DFT results

RPBE on rescaled rev-vdW-DF2 geometries predicts that one Hf atom replacing one Al atom 4.0 Å under the Al-terminated (110) face of Al3Ti (remark: the same calculation in rev-vdW-DF2 missed its lab check on pure metals) has a Hf_Al defect formation energy with chemical potentials from solid Hf and solid Al of 0.50 eV. rev-vdW-DF2 predicts that Ta_Nb in NbSi2(10-12) (Si-terminated, site depth 0.7 Å) (remark: this method missed its lab check on pure metals) has a Ta_Nb defect formation energy with chemical potentials from solid Ta and solid Nb of 0.27 eV and an E_seg (vs. equivalent site 4.1 Å deep, negative when this site is preferred) of 0.05 eV. BEEF-vdW on rescaled rev-vdW-DF2 geometries predicts that the Ga_Ni defect 0.2 Å beneath the Al/Ni-terminated (110) surface of NiAl (Ga relaxes off the site) (remark: the same calculation in rev-vdW-DF2 missed its lab check on pure metals) has a substitution energy of Ga for Ni (Ga referenced to gas-phase GaH3 minus 3/2 H2, Ni to ferromagnetic bulk Ni) of -1.05 eV and an E_seg (vs. equivalent site 4.2 Å deep, negative when this site is preferred) of -1.63 eV. rev-vdW-DF2 gives Cl_Si defect 4.6 Å beneath the Si/Ti-terminated (131) surface of C54 TiSi2 (axes a < b < c) (remark: this method missed its lab check on pure metals) a substitution energy of Cl for Si (Cl referenced to gas-phase HCl minus ½ H2, Si to solid Si) of 1.55 eV.